| Formula | Symmetry | System | Theory | Remark | Result |
|---|---|---|---|---|---|
| ordered Mg0.5Zn0.5Se | P-4m2 | Ru_Mg defect, ordered phase of the alloy, optimal growth conditions for incorporation, chemical potentials of 0 eV (Ru) and -2.12 eV (Mg) relative to their elemental references | r²SCAN+rVV10 with HSE06 band edges | an unsure finite-size correction; not checked against measurements | defect formation energy ΔHD,q (q = +3, EF = EV) 0.96 eV |
| Ni2Al3 | P-3m1 | Sb migration by the vacancy mechanism, starting from Sb on Ni's site and a vacancy of Ni, whose lowest pair has Sb moved to Al's site | optB86b-vdW on r²SCAN geometries | not checked against measurements; an upper bound; activation energies built on it missed their lab check | migration barrier within the (001) plane 2.55 eV; upper-bound activation energy for migration in three dimensions 2.78 eV; highest saddle-point energy for solute jumps, relative to the most stable solute–vacancy pair 2.17 eV |